First-principles data

Task: estimate the r2SCAN+rVV10 result for K3Sr2US6 (C2/m).
Answer: abs(m_spin) on U (SOC) 1.10 μB and net spin magnetisation including spin-orbit coupling 0.94 μB per formula unit

Task: estimate the DFT (r2SCAN) result for Co3MnTe4 (P-43m).
Answer: abs(m_spin) on Co (SOC) 2.20 μB and abs(m_spin) on Mn (SOC) 3.92 μB

Q: What does DFT (r2SCAN) give for Pt2TiGa (I4/mmm)?
A: The abs(m_spin) on Ti (SOC) is 0.45 μB and the net spin magnetisation including spin-orbit coupling is 0.83 μB per formula unit.

Q: What does DFT (r2SCAN) give for KAgNpS3 (Cmcm)?
A: The abs(m_spin) on Np (SOC) is 2.84 μB and the net spin magnetisation including spin-orbit coupling is 2.88 μB per formula unit.